low-density non-crystalline InGaZnO4 (mass density 5.24 g/cm³), Zn atom (bonded to 4 O; 2.96 Å from the defect) at an O vacancy (charge +2; the missing O was bonded to 1 In, 1 Ga and 1 Zn; nearest metals In at 2.2 Å, Zn at 2.7 Å, Ga at 2.8 Å, Zn at 3.0 Å and Zn at 3.2 Å)
functional: LAK on r²SCAN geometries
remark: such values missed their lab check; a learned potential made the glass
QCC C_Q for Zn-67: -18.0 MHz